Fe2Be3Zn [R-3m] by GGA-PBE → volume 10 Å³ per atom
Ac2ThO4Te [P4/mmm] by r²SCAN → volume 21 Å³ per atom
Sr2Cd2P2Te [R-3m] by r2SCAN+rVV10 → volume 27 Å³ per atom
Zn5Zr2Se4Cl10 [P2] by HSE06+D3 → volume 24 Å³ per atom